Calculated properties

K2YScO4 (space group P2/c) was studied in r²SCAN, where its magnetic moment per atom equals 0.00 μB per atom.

Na3(NH2)2Br (space group P-1) was studied in HSE06+D3, where its magnetic moment per atom equals 0.00 μB per atom.

Within r2SCAN+D4, GaTeI (space group P3m1) is found to have a magnetic moment per atom of 0.00 μB per atom.

Within r²SCAN, Cs2TlIrF6 (space group Fm-3m) is found to have a magnetic moment per atom of 0.00 μB per atom.

Rb2Cd3O4 (space group C2/c) was studied in r²SCAN, where its magnetic moment per atom equals 0.00 μB per atom.

Mo2RuB2 (space group P4/mbm) was studied in r²SCAN, where its magnetic moment per atom equals 0.00 μB per atom.

Within r²SCAN, CuGe2P3 (space group Imm2) is found to have a magnetic moment per atom of 0.00 μB per atom.

Within r2SCAN+rVV10, NaInSe2 (space group R-3m) is found to have a magnetic moment per atom of 0.00 μB per atom.

LiBa2GaO4 (space group Cmc21) was studied in r²SCAN, where its magnetic moment per atom equals 0.00 μB per atom.

Tl3BiF6 (space group R3) was studied in r2SCAN+rVV10, where its magnetic moment per atom equals 0.00 μB per atom.

Within r²SCAN, PdSn4 (space group Im-3m) is found to have a magnetic moment per atom of 0.00 μB per atom.

Within r2SCAN+rVV10, YTe2 (space group P4/nmm) is found to have a magnetic moment per atom of 0.00 μB per atom.

Within r2SCAN+rVV10, Zr3PdPt2Sn3 (space group P3m1) is found to have a magnetic moment per atom of 0.00 μB per atom.

Within r²SCAN, InO(OH) (space group Cmc21) is found to have a magnetic moment per atom of 0.00 μB per atom.

Within r²SCAN, LaPb (space group Pmmm) is found to have a magnetic moment per atom of 0.00 μB per atom.

alpha-B2O3 (space group P3121) was studied in r²SCAN, where its magnetic moment per atom equals 0.00 μB per atom.